First-principles data

Mg$_{4}$Ta$_{6}$O$_{19}$ (I23, no. 197) by r2SCAN+rVV10 -> density ρ 7.22 g cm⁻³, E$_{hull}$ (compound itself excluded from the hull) 213 meV/atom, crystal binding energy relative to isolated atoms 6.77 eV atom⁻¹
Y$_{3}$Ge$_{4}$ (Cmcm, no. 63) by DFT-r2SCAN -> density ρ 5.96 g cm⁻³, E$_{hull}$ (compound itself excluded from the hull) 1 meV/atom, crystal binding energy relative to isolated atoms 4.85 eV atom⁻¹, electronic density of states at the Fermi level N(E$_{F}$) 0.28 per eV per atom
Ba7Sr(O2)8 (I-42m) by PBE0 -> density ρ 5.54 g cm⁻³, E$_{hull}$ (compound itself excluded from the hull) 10 meV/atom
Sc$_{3}$GeN$_{2}$ (P6$_{3}$/mmc, no. 194) by revTPSS -> density ρ 4.68 g cm⁻³, electronic density of states at the Fermi level N(E$_{F}$) 0.19 per eV per atom
In3Al8SbP12 (P1) by DFT-r2SCAN -> density ρ 3.28 g cm⁻³, E$_{hull}$ (compound itself excluded from the hull) 72 meV/atom, crystal binding energy relative to isolated atoms 3.82 eV atom⁻¹
In3AsO7 (C2221) by DFT-r2SCAN -> density ρ 7.06 g cm⁻³, E$_{hull}$ (compound itself excluded from the hull) 25 meV/atom, crystal binding energy relative to isolated atoms 4.41 eV atom⁻¹
schreibersite (Fe$_{2}$NiP) by DFT-r2SCAN -> density ρ 7.52 g cm⁻³, E$_{hull}$ (compound itself excluded from the hull) 19 meV/atom, crystal binding energy relative to isolated atoms 4.66 eV atom⁻¹, electronic density of states at the Fermi level N(E$_{F}$) 0.57 per eV per atom
In$_{3}$Se$_{2}$S$_{2}$ (R$\bar{3}$m, no. 166) by r2SCAN+rVV10 -> density ρ 5.67 g cm⁻³, E$_{hull}$ (compound itself excluded from the hull) 44 meV/atom, crystal binding energy relative to isolated atoms 3.46 eV atom⁻¹, electronic density of states at the Fermi level N(E$_{F}$) 0.14 per eV per atom
perovskite TbTiO$_{3}$ by DFT-r2SCAN -> density ρ 7.31 g cm⁻³
(SF$_{6}$)$_{7}$(AsF$_{6}$) (Im$\bar{3}$m, no. 229) by rev-vdW-DF2 -> density ρ 2.44 g cm⁻³, E$_{hull}$ (compound itself excluded from the hull) 16 meV/atom, electronic density of states at the Fermi level N(E$_{F}$) 0.41 per eV per atom
Li2CoSnO4 (P2/m) by r2SCAN+U -> density ρ 5.34 g cm⁻³, E$_{hull}$ (compound itself excluded from the hull) 17 meV/atom
MgMn2O4 (I41/amd) by DFT-r2SCAN -> density ρ 4.33 g cm⁻³, E$_{hull}$ (compound itself excluded from the hull) -4 meV/atom, crystal binding energy relative to isolated atoms 5.15 eV atom⁻¹
La$_{3}$LuSe$_{6}$ (Pnnm, no. 58) by DFT-r2SCAN -> density ρ 6.45 g cm⁻³, E$_{hull}$ (compound itself excluded from the hull) -6 meV/atom, crystal binding energy relative to isolated atoms 5.43 eV atom⁻¹
TiAlGa14O24 (P1, no. 1) by DFT-r2SCAN -> density ρ 5.67 g cm⁻³, E$_{hull}$ (compound itself excluded from the hull) 19 meV/atom, crystal binding energy relative to isolated atoms 5.13 eV atom⁻¹
Li$_{4}$Pr$_{3}$Sn$_{4}$ (Immm, no. 71) by DFT-r2SCAN -> density ρ 5.76 g cm⁻³, E$_{hull}$ (compound itself excluded from the hull) -20 meV/atom, electronic density of states at the Fermi level N(E$_{F}$) 0.23 per eV per atom
Ti4AgIn (Cmmm) by DFT-r2SCAN -> density ρ 6.45 g cm⁻³, E$_{hull}$ (compound itself excluded from the hull) 8 meV/atom, crystal binding energy relative to isolated atoms 4.14 eV atom⁻¹, electronic density of states at the Fermi level N(E$_{F}$) 0.58 per eV per atom
Zr$_{2}$NiP (P2$_{1}$/m, no. 11) by DFT-r2SCAN -> density ρ 6.77 g cm⁻³, E$_{hull}$ (compound itself excluded from the hull) -34 meV/atom, crystal binding energy relative to isolated atoms 5.94 eV atom⁻¹, electronic density of states at the Fermi level N(E$_{F}$) 0.59 per eV per atom
Mg36TcIr17 (P4/mmm) by DFT-PBEsol -> density ρ 7.91 g cm⁻³, E$_{hull}$ (compound itself excluded from the hull) 72 meV/atom, electronic density of states at the Fermi level N(E$_{F}$) 0.32 per eV per atom
tetragonal Nb$_{4}$N$_{3}$ by DFT-r2SCAN -> density ρ 8.25 g cm⁻³, E$_{hull}$ (compound itself excluded from the hull) 80 meV/atom, crystal binding energy relative to isolated atoms 6.86 eV atom⁻¹, electronic density of states at the Fermi level N(E$_{F}$) 0.35 per eV per atom; vs experiment: NbN0.75 (alloy, γ, I4/mmm): density 8.32 g/cm³ (pycnometric)
WRu$_{2}$ (Cmcm, no. 63), NM calculation by DFT-r2SCAN -> density ρ 14.95 g cm⁻³, crystal binding energy relative to isolated atoms 6.86 eV atom⁻¹, electronic density of states at the Fermi level N(E$_{F}$) 0.776 per eV per atom
LaPd$_{3}$Pt$_{2}$ (Cmmm, no. 65) by DFT (LDA) -> density ρ 13.34 g cm⁻³, E$_{hull}$ (compound itself excluded from the hull) -2 meV/atom, electronic density of states at the Fermi level N(E$_{F}$) 0.77 per eV per atom
ZrOsP (Pnma, no. 62) by OFR2 -> density ρ 11.34 g cm⁻³, electronic density of states at the Fermi level N(E$_{F}$) 0.56 per eV per atom
TlTbSe$_{2}$ (R$\bar{3}$m, no. 166) by rev-vdW-DF2 -> density ρ 7.50 g cm⁻³, E$_{hull}$ (compound itself excluded from the hull) -44 meV/atom; vs experiment: TlTbSe2 (monoclinic): density 7.22 g/cm³ (X-ray)
Ba$_{3}$B$_{2}$N$_{4}$ (P2$_{1}$2$_{1}$2$_{1}$, no. 19) by r2SCAN+rVV10 -> density ρ 4.74 g cm⁻³, E$_{hull}$ (compound itself excluded from the hull) -127 meV/atom, crystal binding energy relative to isolated atoms 5.54 eV atom⁻¹